single Fe atom adsorbed on Ag(100) by r²SCAN+rVV10 -> shortest distance to an Ag atom at the most stable adsorption site 2.60 angstrom, Δz from the clean surface's topmost atom, at the most stable binding site 1.55 angstrom, atoms-in-molecules (AIM) charge at the lowest-energy site 0.37 e, adatom local spin magnetic moment, magnitude, by Hirshfeld analysis at the energetically most favorable site 3.41 μB